## pristine Ru(0001), gain peak (mostly the symmetric C-H stretch of CH2 bonded to O and Ru) in the infrared difference spectrum (after less before, reacting groups only, field normal to the surface, 20 cm-1 line width) of the step OMe* → H2C=O* + H* (earlier: OMe is adsorbed alone), 1.0 nm² cell
r2SCAN+rVV10 results
remark: not checked against measurements; the product may have lower forms
infrared intensity per cell of a single line as high as the gain peak: 8.0 km/mol

## amorphous In-Ga oxide (In:Ga = 1:2), O atom (bonded to 2 In and 1 Ga; 2.77 Å from the defect) at an O vacancy (charge 0; the missing O was bonded to 2 In and 1 Ga; nearest metals Ga at 1.6 Å, In at 1.7 Å, In at 2.7 Å, In at 2.9 Å and Ga at 3.4 Å)
r2SCAN results
remark: such values missed their lab check; a learned potential made the glass; the sign means little, as η is near 1
¹⁷O quadrupole coupling constant (C_Q): 5.42 MHz
η (EFG): 0.92

## diffusion of In in the plane of the coincidence interface of Cu(111) with Si-terminated 3C-SiC(111), matched at 13:9 surface cells, rotated by 13.9°, SiC strained by -1.4% and -1.4%
r2SCAN results
remark: this method missed its lab check; an idealized interface
diffusion activation energy along [-101], including any defect formation: 1.49 eV
diffusion activation energy along [1-21], including any defect formation: 1.49 eV
activation energy in the easiest direction minus the bulk value: -0.21 eV
effective boundary activation energy with segregation, Q_gb + E_seg, minus the bulk activation energy (lowest-Q direction): -0.27 eV

## a-GaZnO (Ga:Zn = 1:1), O atom (of a hydroxyl; neighbours Zn at 1.94 Å (which has 4 O), Zn at 2.05 Å (6 O); H at 0.975 Å; 0.97 Å from the defect) at interstitial H (charge -1; as a hydroxyl; nearest metals Zn at 2.2 Å, Zn at 2.5 Å, Ga at 2.7 Å, Ga at 2.8 Å and Ga at 3.0 Å)
r2SCAN results
remark: not checked against measurements; a learned potential made the glass; metals trap two of the electrons; without the cell's charged background, about 0.2 eV higher per unit of positive charge; with the core hole its sign may differ
initial-state contribution to the O 1s binding energy shift from the average over O atoms in the defect-free film: 0.03 eV
defect-induced initial-state shift in the O 1s binding energy of the same atom: -0.16 eV